one Sc atom on free-standing pristine monolayer 1T-ZrS2, where it lands, in a periodic sheet of 48 atoms by r²SCAN+rVV10 (remark: the spin state depends on the k-mesh) -> highest occupied level relative to vacuum on the atom side -4.66 eV, absolute LUMO level on the vacuum scale, atom side -4.40 eV
one K atom on free-standing monolayer 1H-MoTe2 with O in place of one Te of the upper face, where it lands from above, in a periodic sheet of 63 atoms by r²SCAN+rVV10 -> highest occupied level relative to vacuum on the atom side -3.81 eV, absolute LUMO level on the vacuum scale, atom side -3.44 eV
one Al atom on a free-standing octahedral (1T) PtS$_{2}$ monolayer missing one S atom from the upper face and a nearest S atom from the lower face, adsorption configuration, supercell of 46 atoms excluding the adatom by r²SCAN+rVV10 -> highest occupied level relative to vacuum on the atom side -5.81 eV, absolute LUMO level on the vacuum scale, atom side -5.57 eV
one Sb atom on free-standing monolayer 1H-MoS2 with O in place of both S atoms of one column, where it lands, in a periodic sheet of 81 atoms by HSE06+rVV10 on r²SCAN+rVV10 geometries -> highest occupied level relative to vacuum on the atom side -5.64 eV, absolute LUMO level on the vacuum scale, atom side -4.36 eV
one rhenium atom on an unsupported 1H-MoS$_{2}$ monolayer with a pair of sulfur vacancies stacked directly above one another in the two faces, adsorption configuration, supercell of 79 atoms excluding the adatom by r²SCAN+rVV10 -> highest occupied level relative to vacuum on the atom side -5.23 eV, absolute LUMO level on the vacuum scale, atom side -4.67 eV
one Al atom on free-standing monolayer h-BN with a single B vacancy, at 6% biaxial tension, adsorption configuration, supercell of 71 atoms excluding the adatom by HSE06+rVV10 on r²SCAN+rVV10 geometries -> highest occupied level relative to vacuum on the atom side -6.72 eV, absolute LUMO level on the vacuum scale, atom side -1.22 eV
isolated lithium atom on a free-standing hexagonal BN monolayer with a quadruple vacancy, formed by removing one N atom and the three atoms bonded to it, adsorption configuration, supercell of 68 atoms excluding the adatom by HSE06+rVV10 on r²SCAN+rVV10 geometries -> highest occupied level relative to vacuum on the atom side -6.59 eV, absolute LUMO level on the vacuum scale, atom side -4.76 eV
one Ga atom on a substrate-free 1T-PtSe$_{2}$ single layer with an isolated Se vacancy in the upper atomic plane of Se, adsorbed from above, 47-atom sheet supercell by HSE06+rVV10 on r²SCAN+rVV10 geometries -> highest occupied level relative to vacuum on the atom side -5.46 eV, absolute LUMO level on the vacuum scale, atom side -5.03 eV
one Ni atom on a substrate-free 1T-PtSe$_{2}$ single layer with an isolated Se vacancy in the upper atomic plane of Se, adsorbed from above, 47-atom sheet supercell by r²SCAN+rVV10 -> highest occupied level relative to vacuum on the atom side -5.85 eV, absolute LUMO level on the vacuum scale, atom side -4.41 eV
single gold adatom on suspended monolayer HfSe$_{2}$ (1T polytype) without defects, adsorption configuration, supercell of 48 atoms excluding the adatom by HSE06+rVV10 on r²SCAN+rVV10 geometries (remark: the spin state depends on the k-mesh) -> highest occupied level relative to vacuum on the atom side -5.05 eV, absolute LUMO level on the vacuum scale, atom side -4.73 eV
Mn on free-standing pristine 1L h-BN under +4% biaxial strain (tensile), adsorption configuration, supercell of 72 atoms excluding the adatom by r²SCAN+rVV10 -> highest occupied level relative to vacuum on the atom side -4.44 eV, absolute LUMO level on the vacuum scale, atom side -2.68 eV
one zinc atom on an unsupported, defect-free hexagonal bilayer of SiO$_{2}$, adsorption configuration, supercell of 84 atoms excluding the adatom by r²SCAN+rVV10 -> highest occupied level relative to vacuum on the atom side -6.09 eV, absolute LUMO level on the vacuum scale, atom side -2.39 eV
one Al atom on free-standing pristine monolayer 1H-WSe2, where it lands, in a periodic sheet of 81 atoms by HSE06+rVV10 on r²SCAN+rVV10 geometries (remark: the spin state depends on the k-mesh) -> highest occupied level relative to vacuum on the atom side -3.63 eV, absolute LUMO level on the vacuum scale, atom side -3.36 eV
lone nickel (Ni) atom on free-standing pristine monolayer 1H-WSe$_{2}$, lattice stretched 6% in both in-plane directions, adsorption configuration, supercell of 81 atoms excluding the adatom by HSE06+rVV10 on r²SCAN+rVV10 geometries -> highest occupied level relative to vacuum on the atom side -5.57 eV, absolute LUMO level on the vacuum scale, atom side -4.44 eV
free-standing monolayer h-BN with a six-atom hole (one ring), in a periodic sheet of 66 atoms by HSE06+rVV10 on r²SCAN+rVV10 geometries -> energy of the highest occupied state referenced to the vacuum level -6.14 eV, vacuum-referenced LUMO energy -2.23 eV
one Ru atom on a substrate-free 1T-PtS$_{2}$ single layer with an isolated S vacancy in the upper atomic plane of S, adsorbed from above, 47-atom sheet supercell by HSE06+rVV10 on r²SCAN+rVV10 geometries -> highest occupied level relative to vacuum on the atom side -6.56 eV, absolute LUMO level on the vacuum scale, atom side -4.24 eV
isolated Cr atom on substrate-free 1H-WSe$_{2}$ single layer with two side-by-side through-thickness Se divacancies, adsorption configuration, supercell of 77 atoms excluding the adatom by HSE06+rVV10 on r²SCAN+rVV10 geometries -> highest occupied level relative to vacuum on the atom side -5.37 eV, absolute LUMO level on the vacuum scale, atom side -4.26 eV
GaS monolayer, free-standing, with one top-side S point vacancy and one Y atom, adsorbed from above, 63-atom sheet supercell by r²SCAN+rVV10 -> highest occupied level relative to vacuum on the atom side -4.55 eV, absolute LUMO level on the vacuum scale, atom side -3.73 eV
one Ag atom on free-standing monolayer h-BN with a four-atom hole (one N and its three neighbours) whose 6 rim atoms each carry one H, where it lands, in a periodic sheet of 74 atoms by HSE06+rVV10 on r²SCAN+rVV10 geometries -> highest occupied level relative to vacuum on the atom side -4.84 eV, absolute LUMO level on the vacuum scale, atom side -3.30 eV
one Li atom on free-standing monolayer 1T-HfS2 with two S vacancies, one in each face and as close as they can be, where it lands, in a periodic sheet of 46 atoms by r²SCAN+rVV10 -> highest occupied level relative to vacuum on the atom side -4.58 eV, absolute LUMO level on the vacuum scale, atom side -4.48 eV
Ca single atom on defective free-standing 1H-WS$_{2}$ monolayer with one missing W atom, adsorption configuration, supercell of 80 atoms excluding the adatom by HSE06+rVV10 on r²SCAN+rVV10 geometries -> highest occupied level relative to vacuum on the atom side -4.76 eV, absolute LUMO level on the vacuum scale, atom side -3.99 eV
one Mo atom on free-standing monolayer 1H-MoS2 with one Mo vacancy, where it lands, in a periodic sheet of 80 atoms by HSE06+rVV10 on r²SCAN+rVV10 geometries -> highest occupied level relative to vacuum on the atom side -6.45 eV, absolute LUMO level on the vacuum scale, atom side -4.27 eV
one Pt atom on a free-standing octahedral (1T) PtSe$_{2}$ monolayer missing one Se atom from the upper face and a nearest Se atom from the lower face, adsorption configuration, supercell of 46 atoms excluding the adatom by HSE06+rVV10 on r²SCAN+rVV10 geometries -> highest occupied level relative to vacuum on the atom side -5.70 eV, absolute LUMO level on the vacuum scale, atom side -4.55 eV
Ru single atom on free-standing 1L h-BN with a four-atom vacancy cluster (one N plus three neighbours) whose 6 rim atoms are substituted by O, adsorption configuration, supercell of 68 atoms excluding the adatom by HSE06+rVV10 on r²SCAN+rVV10 geometries -> highest occupied level relative to vacuum on the atom side -4.62 eV, absolute LUMO level on the vacuum scale, atom side -2.42 eV